First-principles data

Fm-3m Rh(110) on Im-3m W(110); r2SCAN+rVV10; work of separation W_sep 5.58 J/m2; minimum atom–atom distance between film and substrate 2.49 Å; contact potential across the interface -0.450 eV
Zn2SnS4 [I-4]; r2SCAN meta-GGA; average volume per atom 22.4 A^3/atom
Co3Ni [P6_3/mmc]; r2SCAN meta-GGA; shear modulus G 115 GPa; Young's modulus of elasticity 294 GPa
Pmc21 ScAlN2(100) [wurtzite (11-20)] on P-3m1 SrMg2Bi2(10-11); r2SCAN+rVV10; work of separation W_sep 1.04 J/m2; minimum atom–atom distance between film and substrate 2.05 Å; interfacial dipole -0.847 eV